First-principles data

crystal	space group	system	theory	result
AlNi	Pm-3m	step running parallel to [011] on Al-terminated (100) terraces, unreconstructed, one layer high, from the vicinal (6 -1 1) surface with terraces 12.2 Å wide, lowest-energy edge termination in PBEsol at midway chemical potentials, whose least coordinated atom is Al with 7 neighbours, with 1 fewer Al atom per period than the crystal and its terraces would have, mean over the Al atoms with 9 neighbours within 2.98 Å	GGA-PBEsol	outward relaxation perpendicular to the vicinal surface relative to the bulk-terminated position -0.05 Å; mean bond strain with respect to the bulk crystal -1.0 %
Mo	Im-3m	step running along [0-11] that results from misorientation towards (100) on the (211) surface, unreconstructed, one layer high, from the vicinal (833) surface with terraces 9.9 Å wide, mean over the Mo atoms with 8 neighbours within 3.25 Å	GGA-PBEsol	outward relaxation perpendicular to the vicinal surface relative to the bulk-terminated position -0.16 Å; mean bond strain with respect to the bulk crystal -3.0 %; mean energy of the filled d states (EF set to zero) -2.23 eV
Cu	Fm-3m	kink in the step along [1-10] on the (110) surface, unreconstructed, from the vicinal (15 17 -3) surface with kinks 7.6 Å apart and terraces 9.5 Å wide, mean over the Cu atoms with 9 neighbours within 3.03 Å	GGA-PBEsol	outward relaxation perpendicular to the vicinal surface relative to the bulk-terminated position -0.01 Å; mean bond strain with respect to the bulk crystal -0.7 %; mean energy of the filled d states (EF set to zero) -2.57 eV